Calculated properties

1. BaSr2(AsO4)2 in R-3m: r2SCAN meta-GGA calculated density 5.23 g/cc, formation energy ΔE_cp relative to the most competing phases 10 meV per atom, atomization energy per atom 5.13 eV atom⁻¹
2. V5Nb3O20 in P4, no. 75: r2SCAN meta-GGA calculated density 3.91 g/cc, formation energy ΔE_cp relative to the most competing phases 9 meV per atom, atomization energy per atom 6.20 eV atom⁻¹